Computed values

InGaAsBi (Cm) / DFT (PBEsol) (remark: doubtful) / D(E) averaged from about 0.2 eV below to about 0.2 eV above EF: 0.063 states/eV per atom
SbB3N4 (Pmm2) / DFT-LDA / D(E) averaged from about 0.2 eV below to about 0.2 eV above EF: 0.214 states/eV per atom
niobium molybdenum sulfide NbMoS4 (P-6m2) / r2SCAN+SOC / D(E) averaged from about 0.2 eV below to about 0.2 eV above EF: 0.415 states/eV per atom
intermetallic TaCo (P-6m2) / LDA (VWN) / D(E) averaged from about 0.2 eV below to about 0.2 eV above EF: 1.534 states/eV per atom / mean carrier speed at the Fermi energy: 2.745 10⁵ m/s / spin polarization near the Fermi level: -12.35 % / largest atomic spin magnetic moment: 0.555 μ_B
manganese nickel nitride (Mn3NiN) (P4/mmm), -1% uniaxial strain along [110] / DFT (PBE) / D(E) averaged from about 0.2 eV below to about 0.2 eV above EF: 0.858 states/eV per atom / spin polarization near the Fermi level: 54.60 % / largest atomic spin magnetic moment: 3.398 μ_B
intermetallic RhCo2Ni (P3m1) / LDA (VWN) / D(E) averaged from about 0.2 eV below to about 0.2 eV above EF: 1.241 states/eV per atom / mean carrier speed at the Fermi energy: 2.656 10⁵ m/s / spin polarization near the Fermi level: -31.57 % / largest atomic spin magnetic moment: 1.735 μ_B
chromium ditelluride (CrTe2), freestanding sheet, -0.8% uniaxial strain along a shortest lattice vector / DFT (PBEsol) / D(E) averaged from about 0.2 eV below to about 0.2 eV above EF: 0.623 states/eV per atom / spin polarization near the Fermi level: 70.27 % / largest atomic spin magnetic moment: 2.459 μ_B / strain energy per atom: 0.322 meV/atom / uniaxial membrane stress (negative in compression): -0.249 N/m
MgGe2SnTe5 (P3m1), -1.5% uniaxial strain along [0001], other dimensions held / DFT-LDA / D(E) averaged from about 0.2 eV below to about 0.2 eV above EF: 0.567 states/eV per atom
Ti2Ru4RhAl3 (P4mm) / DFT (PBEsol) / D(E) averaged from about 0.2 eV below to about 0.2 eV above EF: 0.475 states/eV per atom
Ta2V3CN4 (P3m1), on the lattice of Ta2Nb3CN4 / DFT (PBE) / D(E) averaged from about 0.2 eV below to about 0.2 eV above EF: 0.450 states/eV per atom
Fe2CoPd (P4/mmm), -4.5% biaxial strain in the (001) plane / DFT (PBEsol) / D(E) averaged from about 0.2 eV below to about 0.2 eV above EF: 0.963 states/eV per atom / mean carrier speed at the Fermi energy: 3.056 10⁵ m/s / spin polarization near the Fermi level: -62.27 % / largest atomic spin magnetic moment: 2.771 μ_B
intermetallic LiCrRu2 (Fm-3m) / PBE+SOC / D(E) averaged from about 0.2 eV below to about 0.2 eV above EF: 0.826 states/eV per atom / mean carrier speed at the Fermi energy: 3.370 10⁵ m/s